NHN(ads) on Pt(111) by rev-vdW-DF2 => minimum adsorbate–surface N–Pt distance 1.97 Å, intramolecular N–N bond length of the adsorbed species 1.24 Å, adsorbate N–H bond length 1.03 Å